the second transition state in the aqueous oxidation of the Si-Ge bond of Si(GeH3)(OH)F-GeH3 (a cluster model of SiGe) by H2O2, 3 further explicit waters, etchant at 1 mol/L, multistep oxidation; at this point: Ge-O forms, Si-Ge breaks, O-O breaks and H transfer by ωB97M-V/SMD//B3LYP-D4 → Si-Ge WBO (bond to leaving group) 0.66, intrinsic atomic orbital partial charge on the central silicon atom 1.32 e, IAO atomic charge on the departing Ge atom 0.19 e